Calculated properties

We ran GGA-PBEsol on the titanium gallium tin germanide Ti2Ga2SnGe (P4mm, no. 99) ([110] axis strained uniaxially by +1%) and found that its a-axis length is 4.054 Å, its cell length c is 6.463 Å, its density is 6.667 g/cm3, its mean distance to the closest neighbouring atom is 2.647 Å, its minimum first-shell distance around Ti is 2.730 Å and its d_max from Ti to its first coordination shell is 2.882 Å.
We ran PBE+D3(BJ) on BeSbSe3 (R-3, no. 148) and found that its theoretical band gap Eg is 0.0 eV.
When Al2PAs (R3m, no. 160) is calculated with revPBE, the theoretical band gap Eg is 1.4 eV.
We ran GGA-PBEsol on Ba2F2ClI (P4mm, no. 99) ([110] axis strained uniaxially by -1%) and found that its energy relative to the unstrained structure is 0.403 meV/atom and its uniaxial stress (+ tensile, − compressive) is -0.468 GPa.